Calculated properties

Task: estimate the transition-state theory on r2SCAN+rVV10 result for the reaction AlCl3 → AlCl2* + Cl* at a full inhibitor layer of butanethiol (bound by BuSH → C4H9S* + ½ H2; 6.1 per nm²) on bare W(110) (1.48 nm² cell, gas at 10 Pa) (remark: not checked against measurements; from a constrained structure, not a true saddle; the inhibitors move aside, over an unknown barrier; the top may be a constrained point on the way into the layer; with estimated vibrations).
Answer: Arrhenius E<sub>a</sub> of the reaction from the adsorbed state at 250 °C 2.84 eV, log10 of the prefactor of the reaction from the adsorbed state in s⁻¹ at 250 °C 12.8, log10 of the forward rate constant from the adsorbed state (s⁻¹) at 250 °C -14.5, lg(k<sub>rev</sub>/s⁻¹), T = 250 °C -8.7 and log10 of the reaction probability at 250 °C -27.5

Q: What does r2SCAN+rVV10 give for the reaction HfCl4 → HfCl3* + Cl* at a full inhibitor layer of (dimethylamino)trimethylsilane (bound by SiMe3(NMe2) → SiC5H14N* + ½ H2; 2.2 per nm²), less one molecule per cell, on bare Ru(10-10) slab (slab cell with a surface area of 0.92 nm²) (remark: not checked against measurements; r2SCAN+rVV10's magnetism here may be an artefact)?
A: The TS energy relative to separated reactants is -3.38 eV, the transition-state energy relative to the adsorbed state is 0.23 eV, the change in transition-state energy due to the inhibitor (inhibited − uninhibited, most favorable site on each) is 0.70 eV and the reaction energy from the separated reactants to the adsorbed products is -3.66 eV.